DFT results

Formula & Space group & System & Theory & Remark & Result \\
\hline
TaNbZr2Se6Te2 & P3m1 & - & r²SCAN+rVV10 & - & formation energy per atom -1.11 eV/atom \\
TaN & P-62m & +2.4% shear strain between [1-100] and [11-20] & PET-OMAD-S (machine-learned potential) & - & E_strain 3.032 meV atom⁻¹; shearing stress (τ) 3.488 GPa \\
Cu₅Hg & P4/mmm & - & PBEsol & - & density of states within about 0.2 eV of the Fermi energy 0.299 states/eV per atom; energy relative to the P6̄2m phase 2.04 meV atom⁻¹ \\
F₂NpO₂ & R3̄m & +3% strain applied along the [112̄0] axis & LDA+U & - & maximum atom-resolved spin moment 1.121 μB \\
BeSe₂Zn & Cm & - & r²SCAN0 & - & calculated smallest direct gap 4.484 eV \\
Ga₂IrMn₂Ni₃ & P4̄m2 & - & PET-OMat-S (machine-learned potential) & without LO-TO splitting & highest phonon wavenumber at q = 0 (without LO–TO splitting) 260 cm^-1 \\
CoO₈Sr₄Ti & Cmmm & - & MACE-MPA-0 (machine-learned potential) & - & wavenumber of the lowest-lying optical phonon at the Brillouin zone centre (negative if imaginary) 87.59 cm^-1 \\
InN₄ScY₂ & Pmmm & in the Y₂ScGaN₄ lattice & vdW-DF-C09 & - & calculated smallest direct gap 0.611 eV \\